formula; symmetry; method; density [g cm⁻³]; ⟨d_NN⟩ [Å]; unit cell dimension a [Å]; lattice parameter c [Å]; mean Pt-site bond distance (CN = 12) [Å]
intermetallic Mn2CoPt; P4/mmm, #123; PBEsol; 11.66; 2.565; 4.111; 3.068; 2.679